DFT results

r2SCAN+rVV10 run on bare C54-TiSi2(001), Si atom (bonded to 2 H, and to 2 Si and Ti of the surface) of intact adsorbed SiH2, coverage 0.64 per nm² (remark: the thin slab distorts; the surface is metastable, as it has a lower form) finished: smallest bonded Si–H distance = 1.49 Å, d_max(Si–H) = 1.65 Å, shortest bond length Si-Si (to the surface) = 2.28 Å, longest bond length Si-Si (to the surface) = 2.29 Å, silicon–titanium bond distance to the surface = 2.65 Å, z − z(top heavy atom of the adsorbate-free surface) = 1.6 Å
r2SCAN+rVV10 run on bare monoclinic HfO2(001), Si atom (in H7NSi3; bonded to 2 H and N, and to O of the surface; one of 2 alike) of reacted trisilylamine (split into H8NSi3 (on Hf and O) and H (on Hf)), coverage 0.95 per nm² (remark: the surface is metastable, as it has a lower form; other products may be lower) finished: smallest bonded Si–H distance = 1.47 Å, d_max(Si–H) = 1.53 Å, interatomic distance between bonded Si and N atoms = 1.70 Å, silicon–oxygen bond distance to the surface = 1.65 Å, z − z(top heavy atom of the adsorbate-free surface) = 1.4 Å
r2SCAN+rVV10 run on bare Cu2O (111) substrate, Si atom (in H8NSi3; bonded to 3 H and N, and to Cu of the surface) of reacted trisilylamine (split into H8NSi3 (on Cu and O) and H (on Cu)), adsorbed at a surface density of 0.81 × 10¹⁴ per cm² (remark: another termination may be more stable; the surface is metastable, as it has a lower form; other products may be lower) finished: smallest bonded Si–H distance = 1.47 Å, d_max(Si–H) = 1.57 Å, interatomic distance between bonded Si and N atoms = 1.72 Å, silicon–copper bond distance to the surface = 2.81 Å, z − z(top heavy atom of the adsorbate-free surface) = 1.9 Å